Compound & Symmetry & System & Method & Remark & Result \\
\hline
Ti$_2$SnPtS$_8$ & P3m1, trigonal & $\mathrm{V_{Ti}}^{×}$ (site 1 of 2), periodic cell with 36 atoms & rev-vdW-DF2 & doubtful: the moment doesn't fit the electron count, so bands are partly filled on this k-mesh & M$_{tot}$ per cell 0.623 Bohr magnetons; largest single-site spin moment (m$_{max}$) 0.062 Bohr magnetons \\
Cr6N2AsP & I-42m & - & PBEsol & doubtful & V/N 10.6 Å³ per atom \\
Ta$_4$Nb$_2$C$_3$ & P3m1, trigonal & - & LDA & - & DOS within ~0.4 eV of E$_F$ 0.362 states/eV per atom \\
TaW6 & I4/mmm & - & PET-OMAD-S (machine-learned potential) & - & lowest q = 0 optical phonon frequency ν$_{opt}$ (minus sign if imaginary) 74.98 1/cm \\